Computed values

| crystal | symmetry | case | method | magnetic ions' share of the states at the poorer edge of the gap by DMFT, taken as 0 if there is no gap or a wide band sets it [%] |
|---|---|---|---|---|
| HfTi2Nb5Se12 | P321 | double counting: fixed, bands: r2scan, kelvin: 600 | r2SCAN+DMFT at 600 K with a fixed double counting | 0.00 |
| D019 Co3Pt | - | - | r2SCAN+DMFT at 600 K with a fixed double counting | 0.00 |
| tetragonal Co5AlSi2 | P4/mmm | - | PBEsol+DMFT at 600 K with a fixed double counting | 0.00 |
| orthorhombic MoZn5 | Cmmm | - | r2SCAN+DMFT at 600 K with a fixed double counting | 0.00 |
| tetragonal LuYRh8B8 | P-4m2 | - | PBEsol+DMFT at 600 K with a fixed double counting | 0.00 |
| hexagonal ScNbFe3Ge | P63mc | double counting: fixed, bands: pbesol, kelvin: 600 | PBEsol+DMFT at 600 K with a fixed double counting | 0.00 |
| orthorhombic MgRu6Si5 | Immm | - | PBEsol+DMFT at 600 K with a fixed double counting | 0.00 |
| tetragonal CaFeN | P42/mmc | double counting: following, bands: pbesol, kelvin: 600 | PBEsol+DMFT at 600 K | 0.00 |
| tetragonal Fe9Ni2Pt5 | P4/mmm | double counting: fixed, kelvin: 600 | r2SCAN+DMFT at 600 K with a fixed double counting | 0.00 |
| tetragonal Ni9Sn | P4/mmm | double counting: fixed, bands: r2scan, kelvin: 600 | r2SCAN+DMFT at 600 K with a fixed double counting | 0.00 |
| Ti2Mn2GaC3 | P63/mmc | double counting: fixed, bands: pbesol, kelvin: 600 | PBEsol+DMFT at 600 K with a fixed double counting | 0.00 |
| tetragonal Cr2Th3N6 | I4/mmm | u: 5.4, double counting: following, bands: pbesol, kelvin: 600 | PBEsol+DMFT at 600 K with U = 5.4 eV | 0.00 |